Computed values

- Zn5Si2O10 (space group P42/ncm, No. 138): TASK calculated TASK lowest direct band gap minus fundamental band gap 0.22 eV